{"compound": "tantalum trialuminide", "space_group": "I4/mmm", "system": "D0₂₂, uniaxial tension along [100], other stresses relaxed", "method": "RPBE", "remark": "past the first instability in r2SCAN", "true stress at 13.8% tensile strain [GPa]": 19.2, "true stress at 14.4% tensile strain [GPa]": 19.0, "true stress at 15% tensile strain [GPa]": 18.2}
{"compound": "germanium", "space_group": "Fd-3m", "system": "periodically ordered alloy containing 1 Sb_Ge per 16 Ge lattice sites, R3m Ge15Sb cell, zero net charge, [111] tensile loading, transverse and shear stresses relaxed", "method": "RPBE", "true stress at 15% tensile strain [GPa]": 9.03, "true stress at 17.5% tensile strain [GPa]": 9.24, "true stress at 18.8% tensile strain [GPa]": 9.03, "true stress at 20% tensile strain [GPa]": 8.36}
{"compound": "BZO", "space_group": "Pm-3m", "system": "cubic perovskite phase, loaded in tension along [111] under uniaxial-stress conditions", "method": "r2SCAN", "remark": "past the first instability in r2SCAN", "true stress at 37.5% tensile strain [GPa]": 51.0, "true stress at 40% tensile strain [GPa]": 52.4, "true stress at 42.5% tensile strain [GPa]": 53.6, "true stress at 45% tensile strain [GPa]": 54.5, "true stress at 47.5% tensile strain [GPa]": 55.2, "true stress at 50% tensile strain [GPa]": 55.5}
{"compound": "Mo3Al", "space_group": "Pm-3n", "system": "Cr3Si-type phase, stretched in the [100] direction under uniaxial stress conditions", "method": "PBEsol", "true stress at 1% tensile strain [GPa]": 3.88, "true stress at 2.5% tensile strain [GPa]": 9.22, "true stress at 5% tensile strain [GPa]": 17.0, "true stress at 7.5% tensile strain [GPa]": 23.6, "true stress at 10% tensile strain [GPa]": 29.0, "true stress at 12.5% tensile strain [GPa]": 33.2}